First-principles data

1. Sr2HgAsSb [Cmc2_1], (010)-oriented surface, 16.7 Å thick film: HSEsol (remark: doubtful: it includes the strain energy of another functional's geometry) surface energy 0.69 J/m2
2. Ta2Mo [C2/m], (100) surface, 8.0 Å film: EAM (force field) surface energy 2.44 J/m2
3. Hf2CrIn [P4/mmm], (110) surface, 6.9 Å film: PBEsol+SOC surface energy 1.93 J/m2
4. Al2AsSb [Pmc21], (010) surface, 7.2 Å film: PET-MAD-S 1.6 (machine-learned potential) surface energy 0.60 J/m2
5. InGaNAs [Cm], (010) surface, 7.4 Å film: DFT-HSE06 (remark: doubtful: it includes the strain energy of another functional's geometry) surface energy 0.22 J/m2
6. Y4ScSb5 [I4/m], (100)-oriented surface, 19.1 Å thick film: SevenNet-l3i5 (machine-learned potential) surface energy 0.77 J/m2
7. KLiBr2 [Cmcm], (010) surface, 21.7 Å film: DFT-PBEsol surface energy 0.23 J/m2
8. Ru2RhAl3 [P-3m1], (10-10)-oriented surface, 14.6 Å thick film: DFT-PBEsol surface energy 2.92 J/m2
9. NiSi2P3 [Imm2], (100) surface, 7.0 Å film: MACE-MPA-0 (machine-learned potential) surface energy 0.82 J/m2
10. BaPdCuSi [R3m], (11-20)-oriented surface, 8.4 Å thick film: DFT-r2SCAN surface energy 0.90 J/m2
11. Gd2S3-type Sc2O3 [Pnma], (100) surface, 5.6 Å film: MACE-MPA-0 (machine-learned potential) surface energy 0.74 J/m2
12. ordered In0.8Ga0.2As [I-4], (100)-oriented surface, 19.0 Å thick film: DFT (LDA) (remark: doubtful: it includes the strain energy of another functional's geometry) surface energy 0.92 J/m2
13. rutile PbO2, (001)-oriented surface, 3.4 Å thick film: SCAN (remark: doubtful: it includes the strain energy of another functional's geometry) surface energy 1.01 J/m2
14. Pt3Si [C2/m], (010) surface, 11.7 Å film: DFT-PBEsol surface energy 2.04 J/m2
15. IrPt4Ni5 [P4/mmm], (101)-oriented surface, 10.6 Å thick film: DFT-HSE06 (remark: doubtful: it includes the strain energy of another functional's geometry) surface energy 1.80 J/m2
16. ordered Ta1.5Nb0.5CN [P-6m2], (11-20)-oriented surface, 4.5 Å thick film: PET-OMat-S (machine-learned potential) surface energy 2.57 J/m2